Calculated properties

## YAG (YAG), La_{Al}, Wyckoff 16a site, 6-fold coordinated by O, mean neighbour distance 1.92 Å
r2SCAN with HSE06 band edges + a polaron self-interaction correction results
remark: such peaks were too low in GaN
E_em (radiative e⁻ capture, initial charge +1): 3.86 eV